Calculated properties

- germanium antimonide (space group C2/m, No. 12): r2SCAN+rVV10 atomic volume 28 A^3/atom
- TaMoN (space group P4/nmm): r2SCAN root-mean-square band velocity at EF 7.88 10⁵ m/s, plasma frequency along the a axis 6.62 eV, Drude plasma frequency for E ∥ b 6.62 eV, Drude plasma frequency for E ∥ c 2.05 eV
- K2HfO3 (space group Cmcm, No. 63), (221) surface plane: r2SCAN surface energy 0.6 J/m2
- ThSnS (space group P4/nmm, No. 129), (001) surface plane: r2SCAN+rVV10 surface energy 0.9 J/m2
- Ag3Sc7O12 (space group P-31m, No. 162): HSE06 theoretical band-gap energy (incl. SOC) 3.92 eV
- BeSiP2 (space group Pna21, No. 33), (011) surface plane: r2SCAN surface energy 1.2 J/m2
- LiMgTi2VC2O3 (space group R3m, No. 160), spin-orbit: if heavy: r2SCAN e-ph-limited resistivity at 300 K, minimised over current direction 51.65 μΩ cm, ratio of the resistivity along the least conductive direction to that along the most conductive 407.73, Ziman resistivity ρe-ph at T = 77 K (r²SCAN plus SOC correction, if any) 5.49 μΩ cm, temperature coefficient of the phonon-limited resistivity at 300 K (r2SCAN, with any spin-orbit correction) 0.443 % per K, r2SCAN Drude scattering time τ of electrons at 300 K, including any SOC correction 9.2 fs, r²SCAN intraband plasma frequency with spin-orbit coupling correction, if any 2.62 eV
- RbNaAl2(CN2)4 (space group P21212, No. 18): r2SCAN shear modulus 35 GPa, modulus of elasticity 94 GPa
- Ta5W4B2 (space group Pmmn, No. 59): r2SCAN bulk modulus B 276 GPa
- Pb2HfSnO6 (space group R3, No. 146): r2SCAN+rVV10 shear modulus 28 GPa, modulus of elasticity 70 GPa
- MgCd3Sb4 (space group Pc, No. 7): r2SCAN+rVV10 bulk modulus B 48 GPa
- orthorhombic germanium(II) sulfide, carriers: electrons: HSE06 with spin-orbit coupling where it matters, at 300 K n-type DOS effective mass md* at the HSE06 level 0.20 mₑ
- AgSi2As3 (space group Imm2, No. 44): r2SCAN atomic volume 22 A^3/atom
- KNaAl2Sb8 (space group Pmn21, No. 31), (001) surface plane: r2SCAN+rVV10 surface energy 0.5 J/m2
- Ca6Pd3PtO12 (space group P-1, No. 2): r2SCAN ΔEf -2.1 eV per atom
- TiB12 (space group Fm-3m): r2SCAN total magnetic moment per atom 0.0 μ_B/atom